| crystal | space group | system | method | result |
|---|---|---|---|---|
| InPd4Sb3 | Imm2 | - | MACE-MPA-0 (machine-learned potential) | Voigt–Reuss–Hill shear modulus 25.42 GPa; polycrystalline Young's modulus (Hill) 69.91 GPa; VRH Poisson's ratio 0.375; longitudinal wave speed cL in a polycrystal 3.764 km/s; transverse elastic wave velocity in the polycrystal 1.683 km/s; θD from the mean sound velocity 205.1 K |
| LaIr4Ge6 | I-42m | (001) surface, 13.4 Å film | r2SCAN+SOC | E_vac − EF 4.87 eV |
| TiNiCu2 | P4/nmm | - | r²SCAN | average volume per atom 12.4 Å^3/atom |
| Mg₂SiTe₄ | I4̄2m, no. 121 | neutral Si vacancy (V_Si), calculated in a cell of 56 atoms | HSE06 | computed widest gap in the density of states around EF 1.538 eV; computed energy gap between occupied and unoccupied states 1.538 eV |